Calculated properties

We ran HSE06 on chalcopyrite CuGaSe2 in I-42d (at 1 GPa) and found that its calculated band gap is 1.22 eV. As measured, CuGaSe2 (chalcopyrite, I-42d) at ambient pressure has a band gap of 1.63 eV (298 K).
When orthorhombic MoTe2 (molybdenum telluride) in Pnnm is calculated with PBEsol, the density is 8.413 g/cm³, the mean distance to the nearest neighbour is 2.657 Å, the lattice constant a is 5.968 Å, the lattice constant b is 6.758 Å, the lattice constant c is 3.437 Å and the mean distance from the Mo site to its 6 nearest neighbours is 2.684 Å. Experiment gives MoTe2 (P63/mmc) a density of 7.7 g/cm³.
We ran PBEsol on monoclinic Ge9Si2C5 in Pm (at 4 GPa) and found that its volume is 15.5 Å³ per atom.
When tetragonal In2TiMoO6 (indium titanium molybdenum oxide) in P4/mmm (on the lattice of Li2TiMoO6) is calculated with revPBE (remark: doubtful), the density of states within about 0.2 eV of the Fermi level is 0.454 states/eV per atom.
When MoSi2-type Hf2Cu in I4/mmm (+0.8% biaxial strain in the (001) plane) is calculated with LDA+SOC, the density of states within about 0.2 eV of the Fermi level is 0.544 states/eV per atom and the mean Fermi velocity is 3.744 10⁵ m/s.
We ran PBEsol on a sheet of WSeTe (remark: doubtful) and found that its electron affinity is 3.86 eV.
We ran r2SCAN on rhombohedral H3Cu2O3Br in R-3m (on the lattice of H3Cu2O3Cl) and found that its mean distance to the nearest neighbour is 1.332 Å and its mean distance from the Br site to its 3 nearest neighbours is 2.097 Å.
When monoclinic SrAg4PbO4 (strontium silver lead oxide) in C2 is calculated with PBE, the energy of formation is -0.85 eV per atom.
When SnSi5 in P3m1 is calculated with PET-OMAD-S (machine-learned potential), the lowest optical phonon at the zone centre (negative if imaginary) is 57.85 cm⁻¹.
We ran PBE on monoclinic PbCd2S3 (lead cadmium sulfide) in Cc (P1 order) and found that its energy relative to the Imm2 order is -1.634 meV/atom.
We ran LAK on monoclinic ScTaO4 (scandium tantalum oxide) in P21/c (-3.6% biaxial strain in the (001) plane, other dimensions held) and found that its calculated band gap is 4.61 eV.
We ran PBE+U on orthorhombic GdTlVO4 (gadolinium thallium vanadium oxide) in Pnma and found that its energy of formation is -2.58 eV per atom.